| formula | case | method | remark | solute segregation energy, referenced to a substitutional site in bulk NiAl (negative values favour segregation) [eV] |
|---|---|---|---|---|
| silicon substituting for aluminum at the Σ9 (221)[1-10] symmetric tilt grain boundary in CsCl-type NiAl | one solute per 0.74 nm² of GB, occupying the Al site that is most compressed | DFT (r2SCAN) | not checked against measurements | 0.08 |